Calculated properties

* rock salt AlN with Be on 8.33% of the cation sites and Zr on 8.33% of the cation sites, stress-free, one quasi-random Al40Be4Zr4N48 cell: HSE06 on r2SCAN+rVV10 geometries (remark: this method missed its lab check) calculated Eg (counting any defect levels) 3.15 eV
* Mg-Ti co-doped wurtzite Al₀.₇₅Sc₀.₂₅N with 8.33% Mg and 8.33% Ti on the cation sites, stress-free, one quasi-random Al28Sc12Ti4Mg4N48 cell, lowest unconstrained path found for polarization reversal in 48 formula units: HSE06 on r2SCAN+rVV10 geometries calculated Eg (at the transition state) 2.36 eV
* polar orthorhombic (Pca21) HfO₂ with Y on 6.25% of the cation sites and Nb on 6.25% of the cation sites, (001) film at 0% biaxial strain, one quasi-random Hf28Y2Nb2O64 cell, uniform polarization reversal with oxygen crossing the cation planes, through Pbcm: HSE06 on r2SCAN+rVV10 geometries calculated Eg (at the transition state) 4.73 eV
* Ga-Lu co-doped wurtzite AlN with 8.33% Ga and 8.33% Lu on the cation sites, stress-free, one quasi-random Al40Ga4Lu4N48 cell, uniform polarization reversal through the layered hexagonal structure: HSE06 on r2SCAN+rVV10 geometries calculated Eg (at the transition state) 4.01 eV
* Al-substituted Pbca ZrO₂ (antipolar orthorhombic), Al/(all cations) = 12.5%, compensating O vacancy site fraction = 3.12%, clamped to the polar phase's (111) plane at 0% biaxial strain, in its own lowest orientation, one quasi-random Zr28Al4O62 cell: PBEsol (remark: not checked against measurements) calculated Eg (counting any defect levels) 3.50 eV
* perovskite-phase CaTiO₃ with Ba occupying 4 of the Ca sites and Hf occupying 4 of the Ti sites in 8 formula units, one quasi-random cell, stress-free, space group P1: DD-PBE0 on r2SCAN+rVV10 geometries (remark: not checked against measurements) calculated Eg 4.38 eV
* rock-salt GaN co-doped with 4.17 at.% Be and 4.17 at.% Hf (cation basis), stress-free, one quasi-random Ga44Be2Hf2N48 cell: HSE06 on r2SCAN+rVV10 geometries (remark: this method missed its lab check) calculated Eg (counting any defect levels) 2.07 eV
* polar orthorhombic (Pca21) Hf0.5Zr0.5O2 with Sr on 6.25% of the cation sites and compensating vacancies on 3.12% of the O sites, (001) film at -2% biaxial strain, one quasi-random Hf15Zr15Sr2O62 cell, uniform polarization reversal with oxygen crossing the cation planes, through Pbcm: HSE06 on r2SCAN+rVV10 geometries calculated Eg (at the transition state) 4.89 eV
* wurtzite AlN:Mg,Hf (25 cation% Mg, 25 cation% Hf, substituted only in every second basal plane), stress-free, Al24Mg12Hf12N48 cell, lowest unconstrained path found for polarization reversal in 48 formula units: HSE06 on r2SCAN+rVV10 geometries calculated Eg (at the transition state) 3.23 eV
* polar orthorhombic Hf₀.₂₅Zr₀.₇₅O₂ (space group 29) with cation-site La at 6.25% and compensating O vacancies on 1.56% of the O sublattice, stress-free, one quasi-random Zr23Hf7La2O63 cell: HSE06 on r2SCAN+rVV10 geometries (remark: not checked against measurements) calculated Eg (counting any defect levels) 5.00 eV
* layered hexagonal (held flat) Zn0.67Mg0.33O with Ti on 4.17% of the cation sites and compensating vacancies on 4.17% of the cation sites, stress-free, one quasi-random Zn28Mg16Ti2O48 cell: PBEsol (remark: the same calculation in HSE06 missed its lab check) calculated Eg (counting any defect levels) 1.59 eV
* tetragonal (P42/nmc) Hf0.5Zr0.5O2 with Gd on 12.5% of the cation sites and compensating vacancies on 3.12% of the O sites, clamped to the polar phase's (111) plane at 0% biaxial strain, in its own lowest orientation, one quasi-random Hf14Zr14Gd4O62 cell: LDA (remark: not checked against measurements; the tetragonal cell is distorted, and is tetragonal only on average; nearer to cubic than to tetragonal; 4f levels left out) calculated Eg (counting any defect levels) 3.93 eV